{"formula": "a-SiO2 (4.1 OH/nm²)", "case": "O atom (bonded to H, and to Si of the surface; donating an H bond to O) of intact adsorbed OH, coverage 0.69 per nm²", "xc": "r2SCAN ΔSCF on r2SCAN+rVV10 geometries", "remark": "not checked against measurements; one small patch, and a learned potential made the glass; the surface is metastable, as it has a lower form; a bond of the surface opens", "O 1s CLS relative to O coordinated to 2 H in an isolated H2O molecule [eV]": -2.10, "initial-state part of BE(O 1s) − BE(1s of O bonded to 2 H in H2O gas) [eV]": -0.19, "O 1s final-state shift (screening part only) vs. O bonded to 2 H in H2O(g) [eV]": -1.91}
{"formula": "hydroxylated wurtzite ZnO(0001), with 5.6 bridging OH per nm²", "case": "O atom (in HOZn; bonded to H and Zn, and to Zn of the surface) of the adsorbed product of the step O-ZnMe* + H2O → O-Zn(OH)* + CH4 (earlier: ZnMe2 binds at O-H and loses Me as CH4), coverage 0.92 per nm²", "xc": "r2SCAN ΔSCF on r2SCAN+rVV10 geometries", "remark": "not checked against measurements; the slab has an unscreened polarization field; the product may have lower forms", "O 1s CLS relative to O coordinated to 2 H in an isolated H2O molecule [eV]": -5.19, "initial-state part of BE(O 1s) − BE(1s of O bonded to 2 H in H2O gas) [eV]": -1.73, "O 1s final-state shift (screening part only) vs. O bonded to 2 H in H2O(g) [eV]": -3.46}